Computed values

Within r²SCAN+rVV10, monoclinic V3Mo8 in C2/m is found to have an electronic density of states near the Fermi level (within about 0.4 eV) of 0.537 states/eV per atom. A neutral S antisite on the Bi site in orthorhombic MnBiS2Cl in Pnma (40-atom simulation cell, with respect to the elemental phases) was studied in r²SCAN+rVV10 (remark: not the ground state; doubtful: it includes the strain energy of another functional's geometry), where its formation energy equals 3.14 eV. Within HISS, a (11-20)-oriented surface of trigonal CsSrBiBr6 in P312 (3.8 Å thick layer) is found to have a calculated bandgap energy of 3.82 eV. Within hybrid DFT (HSE06), tetragonal TiVCrMn in P4mm is found to have an average Fermi velocity of 5.083 10⁵ m/s. A neutral Ba-site vacancy (site 2 of 2) in monoclinic Ba6PtS5 in C2/m (supercell size: 36 atoms) was studied in r²SCAN+rVV10, where its net spin magnetic moment per cell equals 1.981 μB and its highest spin magnetic moment among all atomic sites equals 0.617 μB. A neutral C-site vacancy in tetragonal Hf4ZrCN4 in I4mm (50-atom simulation cell, with respect to the elemental phases) was studied in hybrid DFT (HSE06) (remark: doubtful: it includes the strain energy of another functional's geometry), where its formation energy equals 2.00 eV. Within DFT-PBEsol, Ir on the Co site in rhombohedral MgLa2CoO6 in R-3 (1 out of 4) is found to have a substitutional energy of 0.60 eV. cubic Ca2Rh6B in Fm-3m was studied in DFT (r2SCAN), where its lattice parameter a equals 8.137 Å. Within PET-OMat-S (machine-learned potential), trigonal Ti3Pt2NiGe3 in P3m1 (remark: without LO-TO splitting) is found to have a highest Γ-point phonon frequency of 309 cm-1. Zr substituting for Sc in Sc2IrCu in Fm-3m (1 in 16) was studied in hybrid DFT (HSE06), where its electronic density of states near the Fermi level (within about 0.4 eV) equals 0.466 states/eV per atom. Zn on the Fe site in tetragonal KLaFe2O6 in P4/mmm (1 out of 8) was studied in hybrid DFT (HSE06) (remark: doubtful: it includes the strain energy of another functional's geometry), where its substitutional energy equals 2.20 eV. A (311)-oriented surface of cubic calcium difluoride in Fm-3m (4.9 Å thick layer) was studied in DFT (LDA), where its ionization potential (IP) equals 6.95 eV. Experiment gives CaF2 (Fm-3m) an ionisation energy of 11.96 eV (printed as work function, counted from valence band top). Within hybrid DFT (HSE06), the (100) surface of Mg3SnSe4 in I-42m (15.4 Å film) is found to have an ionization potential (IP) of 5.69 eV. orthorhombic InGa3SbAs3 in Pmm2 was studied in PET-OMat-S (machine-learned potential), where its volume equals 26.8 A^3/atom. Within DFT (LDA), tetragonal YPdBi2 in P4/nmm is found to have an electronic density of states near the Fermi level (within about 0.2 eV) of 0.559 states/eV per atom. The (110) surface of Tl2GeF6 in Fm-3m (9.0 Å film) was studied in HSEsol, where its calculated bandgap energy equals 5.86 eV.